Computed values

## LaY2Co4Ga2 in C2/m, +2.25% uniaxial strain along [001]
GAM results
density of electronic states g(E) within roughly 0.2 eV on either side of the Fermi level: 1.053 states/eV per atom
spin polarisation in the vicinity of the Fermi level: -37.59 %
largest atomic spin magnetic moment: 1.368 μB

## Cu₃IrMg₄ in P4/mmm
r2SCAN-L results
cell volume per atom: 15.1 Å3/atom

## Zn₃Au₄Mn in I4/mmm
OFR2 results
magnetic moment per atom: 0.50 μB per atom

## BeAs2 in C2/c, at 12 GPa
HSE results
longest Be bond length in the first coordination shell: 2.161 Å
relative volume change: -11.26 %

## TlHBr₂ in I4/mcm
r²SCAN results
formation energy: -0.73 eV per atom

## AgSr₅ in P4/mmm
HSE results
cell volume per atom: 47.7 Å3/atom

## LaLi₂SbTe₃S in Pm
PET-OMat-S+D3(BJ) (machine-learned potential) results
cell volume per atom: 26.7 Å3/atom

## C₅FeO₅ in C2/c, at p = 4 GPa
rVV10 results
remark: doubtful
harmonic average of the effective mass of holes over crystal directions: 5.142 m_0

## Al₂Ni₂PdCu in Amm2
HSE results
remark: doubtful: it includes the strain energy of another functional's geometry
formation energy: -0.48 eV per atom

## WTiCSi in R3m
GGA-PBEsol results
density of electronic states g(E) within roughly 0.2 eV on either side of the Fermi level: 0.748 states/eV per atom
average Fermi velocity: 3.901 10⁵ m/s

## WNbCr₂N₄ in P3m1, (0001)-plane biaxial strain: +1.6%, cell clamped out of plane
r²SCAN results
remark: doubtful
energy relative to the unstrained structure: 10.72 meV per atom

## ordered Sn₀.₆₂₅Ge₀.₃₇₅O in P4mm, (001) biaxial strain, ε = +1.5%
rev-vdW-DF2 results
CBM effective mass: 0.28 m_0